formula	symmetry	functional	formation energy [eV/atom]
Sn<sub>8</sub>AuPd	C222	PET-MAD-S 1.6 (machine-learned potential)	-0.06